Computed values

Crystal; Symmetry; System; Functional; Remark; Result
TiZr3N4; Pmmm; -; DFT-LDA; doubtful: it includes the strain energy of another functional's geometry; formation energy per atom -2.14 eV atom⁻¹
Yb₂Ag₃RuSi₄; C222; -; r²SCAN-L; -; "average DOS within approximately ±0.4 eV of the Fermi level 0.464 states/eV per atom; energy of mixing ΔE_mix (reference states: YbRu₂Si₂ and YbAg₂Si₂, both in space group I4/mmm) 50.31 meV/atom"
YSeO3F; P21/m; -0.75% uniaxial strain along [100]; DFT (PBEsol); without LO-TO splitting; maximum zone-center phonon frequency (no LO-TO splitting) 838 cm⁻¹
Cs₂Rb₂OIBr; I4mm; -; DFT (PBEsol); -; "VRH shear modulus G 4.99 GPa; Hill-averaged Young's modulus 13.07 GPa; highest phonon frequency at q = 0 for the cell used in the calculation 238.0 cm⁻¹; energy of mixing ΔE_mix (reference states: Cs₂Rb₂OBr₂ and Cs₂Rb₂OI₂, both in space group I4/mmm) 2.489 meV/atom; Poisson's ratio (Voigt–Reuss–Hill average) 0.310; longitudinal sound velocity v_l (polycrystalline) 2.150 km s⁻¹"
MgRuIrGa; F-43m; on the lattice of MgRuIrSn; hybrid DFT (HSE06); -; calculated energy gap 0.00 eV
Ni2CuAl; P4/mmm; -; DFT (PBEsol); -; "average DOS within approximately ±0.2 eV of the Fermi level 0.259 states/eV per atom; Fermi-surface average of v_F 4.478 10⁵ m/s; VRH shear modulus G 91.38 GPa; Hill-averaged Young's modulus 236.1 GPa; single-crystal elastic constant C11 277.3 GPa; single-crystal elastic constant C12 126.5 GPa"
Hf3TiPb2; Fmm2; -; hybrid DFT (HSE06); without LO-TO splitting; maximum zone-center phonon frequency (no LO-TO splitting) 239 cm⁻¹
Zn₂SnS₄; I-4; -; DFT-LDA; -; θ_D^el 312.5 K
B2NAs; R3m; -; DFT-LDA; -; average DOS within approximately ±0.2 eV of the Fermi level 0.059 states/eV per atom
Ga4CN2O; I-42m; -; mBEEF; -; calculated minimum vertical band gap 2.010 eV
InTiGa₂; P4/mmm; -; MS-B86bl; -; calculated energy gap 0.00 eV
Ag₃NbS₂Se₂; Cmm2; -; DFT (r2SCAN); -; "lattice parameter a 8.457 angstrom; b-axis length 8.861 angstrom; c-axis lattice parameter 6.124 angstrom; density 4.622 g/cm3; average nearest-neighbor distance 2.444 angstrom; average distance d_avg from Se to the 4 nearest atoms 2.597 angstrom"
TaOs₂In; Fm-3m; -; MACE-MPA-0 (machine-learned potential); -; formation energy per atom -0.01 eV atom⁻¹
Ca₂Zr₃O₈; C2/m; -; SevenNet-0 (machine-learned potential); without LO-TO splitting; maximum zone-center phonon frequency (no LO-TO splitting) 608 cm⁻¹
K₃Ag₃Sb₂; R-3m; -; PET-OMat-S (machine-learned potential); -; bulk elastic modulus 19 GPa
InAl₅As₃P₃; P3m1; -3% biaxial strain in the (0001) plane; PET-OMAD-S (machine-learned potential); -; lowest optical phonon frequency at Γ (imaginary shown as negative) 34.75 cm⁻¹